| Formula | Symmetry | System | Functional | Result |
|---|---|---|---|---|
| tetragonal Fr2 Ni1 O2 | I4/mmm, no. 139 | fluorine-for-oxygen substitution (F_O), 1 in 10 | sX-LDA | calculated ε(lowest unoccupied) − ε(highest occupied) 1.496 eV; M_tot per cell 9 μB; highest spin magnetic moment among all atomic sites 1.655 μB |
| tetragonal Ca1 Ge1 Pd2 Si1 | I4mm, no. 107 | - | SG4 | D(E) averaged from about 0.4 eV below to about 0.4 eV above EF 0.517 states/eV per atom |